We ran r²SCAN+U on ErMoO₆Sr₂ (No. 14) and found that its vib. free energy (50 K) is 55 meV per atom, its vib. free energy (100 K) is 53 meV per atom, its vib. free energy (200 K) is 41 meV per atom, its vib. free energy (298 K) is 20 meV per atom, its vib. free energy (600 K) is -81 meV per atom and its vib. free energy (1000 K) is -273 meV per atom.